Simulation summary

We ran PBEsol on Co1 Se4 Ti2 [C2/m] and found that its density is 6.45 g/cm³, its energy above competing phases is 20 meV/atom and its states at Fermi level is 0.54 per eV per atom.